Computed values

According to r²SCAN+rVV10, Mn$_2$MoS$_2$Se$_4$ [P3m1] has an E$_f$ of -0.65 eV/atom.
At the PBEsol level, Zr4N2SbS [P-6m2] shows an E$_f$ of -1.55 eV/atom.